DFT results

r²SCAN+DMFT at 600 K with no U on the anions and a fixed double counting gives Cs2NbTe5Ti2 (space group P-6m2, No. 187) (double counting: fixed, bands: r2scan, kelvin: 600) a magnetic-ion contribution to the states at the poorer edge of the DMFT gap (0 if there is no gap or a wide band sets it) of 0.00 %.